{"compound": "Zr2Hf2CoIrSi4", "space_group": "C222", "method": "r²SCAN", "density of states within about 0.2 eV of the Fermi level [states/eV per atom]": 0.514, "spin polarisation near the Fermi level [%]": 6.48, "largest spin moment on one atom [μB]": 1.467}
{"compound": "ZrNi2Zn3", "space_group": "P6/mmm", "method": "r²SCAN", "density of states within about 0.2 eV of the Fermi level [states/eV per atom]": 0.651, "Drude plasma energy (mean over directions) [eV]": 4.444, "Drude plasma energy (in the basal plane) [eV]": 3.749, "Drude plasma energy (along c) [eV]": 5.580, "resistivity times mean free path, ρλ (mean over directions) [10⁻¹⁶ Ω m²]": 10.76, "resistivity times mean free path, ρλ (in the basal plane) [10⁻¹⁶ Ω m²]": 12.90}
{"compound": "RhPtAl2", "space_group": "Pmmm", "method": "mBEEF", "density of states within about 0.2 eV of the Fermi level [states/eV per atom]": 0.276, "mean Fermi velocity [10⁵ m/s]": 7.477, "energy relative to the I4/mmm structure [meV/atom]": 9.35}
{"compound": "SrCuAlSi2", "space_group": "I-4m2", "method": "HSE12s", "density of states within about 0.2 eV of the Fermi level [states/eV per atom]": 0.153}
{"compound": "CaNi3ZnAl", "space_group": "P2/m", "system": "-1.5% uniaxial strain along [100], other dimensions held", "method": "r²SCAN", "density of states within about 0.2 eV of the Fermi level [states/eV per atom]": 0.530, "energy relative to the unstrained cell [meV/atom]": 1.975, "uniaxial stress, positive in tension [GPa]": -2.926}
{"compound": "TiAu2Cu", "space_group": "P4/mmm", "method": "AM05", "density of states within about 0.2 eV of the Fermi level [states/eV per atom]": 0.731, "mean Fermi velocity [10⁵ m/s]": 4.427, "largest spin moment on one atom [μB]": 0.000}
{"compound": "Pd3CuZn2", "space_group": "P4/mmm", "method": "LAK", "density of states within about 0.2 eV of the Fermi level [states/eV per atom]": 0.283}
{"compound": "In2CoNiSb2", "space_group": "R3m", "method": "HSE06", "density of states within about 0.2 eV of the Fermi level [states/eV per atom]": 0.225}
{"compound": "TaAu", "space_group": "P4/nmm", "method": "LDA", "density of states within about 0.2 eV of the Fermi level [states/eV per atom]": 0.783}
{"compound": "Ta3In", "space_group": "P4/mmm", "system": "+2.4% uniaxial strain along [001], other dimensions held", "method": "r²SCAN", "density of states within about 0.2 eV of the Fermi level [states/eV per atom]": 0.526, "mean Fermi velocity [10⁵ m/s]": 4.024, "Drude plasma energy (mean over directions) [eV]": 3.888, "Drude plasma energy (in the basal plane) [eV]": 4.352, "Drude plasma energy (along c) [eV]": 2.730, "resistivity times mean free path, ρλ (mean over directions) [10⁻¹⁶ Ω m²]": 16.64}
{"compound": "MgPd5", "space_group": "Cmmm", "system": "at 4.5 GPa", "method": "TASK", "density of states within about 0.2 eV of the Fermi level [states/eV per atom]": 0.895}
{"compound": "Sc2RuIr", "space_group": "P4/mmm", "system": "on the lattice of Sc2RuNi", "method": "LDA (VWN)", "remark": "doubtful", "density of states within about 0.2 eV of the Fermi level [states/eV per atom]": 0.390}
{"compound": "LaIrZn", "space_group": "P-6m2", "system": "+1.6% uniaxial strain along [1-100]", "method": "PBEsol", "density of states within about 0.2 eV of the Fermi level [states/eV per atom]": 0.475, "mean Fermi velocity [10⁵ m/s]": 4.150, "energy relative to the unstrained cell [meV/atom]": 0.139, "uniaxial stress, positive in tension [GPa]": -0.082}
{"compound": "InSi2", "space_group": "R-3m", "system": "on the lattice of InGa2", "method": "LDA+SOC", "density of states within about 0.2 eV of the Fermi level [states/eV per atom]": 0.461, "mean Fermi velocity [10⁵ m/s]": 7.894}
{"compound": "NbWAl", "space_group": "Imma", "method": "HSEsol", "density of states within about 0.2 eV of the Fermi level [states/eV per atom]": 0.478}
{"compound": "YNi4Ga", "space_group": "Cmmm", "method": "HISS", "density of states within about 0.2 eV of the Fermi level [states/eV per atom]": 0.289}
{"compound": "Cu5Sn", "space_group": "R32", "method": "optB88-vdW", "density of states within about 0.2 eV of the Fermi level [states/eV per atom]": 0.280}
{"compound": "B2 PdIn", "system": "+2.25% uniaxial strain along [111]", "method": "LAK", "density of states within about 0.2 eV of the Fermi level [states/eV per atom]": 0.333, "mean Fermi velocity [10⁵ m/s]": 10.75, "energy relative to the unstrained cell [meV/atom]": 2.961, "uniaxial stress, positive in tension [GPa]": 2.547}
{"compound": "BaMgAg2Zn", "space_group": "Imm2", "method": "r²SCAN", "density of states within about 0.2 eV of the Fermi level [states/eV per atom]": 0.438}
{"compound": "MnCo4Cd2In", "space_group": "Pmmm", "method": "PBEsol", "density of states within about 0.2 eV of the Fermi level [states/eV per atom]": 1.148, "spin polarisation near the Fermi level [%]": -35.33, "shear modulus (Hill average) [GPa]": 50.74, "Young's modulus (Hill average) [GPa]": 136.0, "largest spin moment on one atom [μB]": 2.840, "Poisson's ratio (Hill average)": 0.340}
{"compound": "Ca2LaN2", "space_group": "R-3m", "method": "HSE12", "density of states within about 0.2 eV of the Fermi level [states/eV per atom]": 0.122}
{"compound": "TiTaMnNi", "space_group": "F-43m", "method": "OFR2", "density of states within about 0.2 eV of the Fermi level [states/eV per atom]": 1.113, "mean Fermi velocity [10⁵ m/s]": 2.832}
{"compound": "Hg2BC2", "space_group": "I4/mmm", "method": "LDA", "density of states within about 0.2 eV of the Fermi level [states/eV per atom]": 0.245}
{"compound": "ZrAuAg4", "space_group": "P6/mmm", "system": "on the lattice of ZrAuZn4", "method": "r²SCAN+SOC", "density of states within about 0.2 eV of the Fermi level [states/eV per atom]": 0.468}